Computed values

HfSSe-GaSe heterobilayer in AbbA BcA stacking with HfSSe uppermost, its Se atoms at the interface, Hf in the middle and S outermost, sites lettered from the bottom, anions in capitals, strained to a common lattice by HSE06-D3(BJ) on r2SCAN+rVV10 geometries (remark: not checked against measurements) → electrostatic potential step (vacuum above minus below) 26.8 mV
SnSSe/GaSe van der Waals bilayer in AbbA BaC stacking, upper SnSSe layer with S facing GaSe, Se facing vacuum and Sn in between, sites lettered from the bottom, anions in capitals, strained to a common lattice by HSE06-D3(BJ) on r2SCAN+rVV10 geometries (remark: not checked against measurements) → electrostatic potential step (vacuum above minus below) 260.7 mV